DFT results

Compound, Space group, Theory, net magnetic moment μ [μ_B/atom]
Zr6RuOs2, #139, r²SCAN, 0.00